Formula; Symmetry; System; Theory; Result
HgBeS2; No. 122; -; r2SCAN; "electronic dielectric constant 6.67; lowest Γ-point optical vibrational wavenumber 46 1/cm; ω_max(Γ) with LO–TO splitting 567 1/cm; average frequency ω_avg of the polar lattice vibrations 82 1/cm"
Hf2Cr2C3; C2/m; no spin; r2SCAN; mean atomic volume 11.6 Å³ per atom
Al3S4; Fd-3m; -; r2SCAN; "shear modulus 27 GPa; elastic modulus 74 GPa"
Sc2IrZn; Fm-3m; -; r2SCAN; magnetization M 0.00 μ_B/atom
Nd3ThN4; No. 65; -; r2SCAN; formation energy from the elements -1.68 eV atom⁻¹
Bi2Sb2Te3Se3; No. 160; -; r²SCAN+rVV10; "mass density 6.86 g/cm^3; signed distance to the hull of all other phases (positive above) 2 meV per atom; energy of cohesion 2.92 eV atom⁻¹"
CaCu4As2; No. 166; -; r²SCAN+rVV10; bulk elastic modulus 94 GPa
CaNb2Ru3; No. 123; -; r2SCAN; mean atomic volume 17.2 Å³ per atom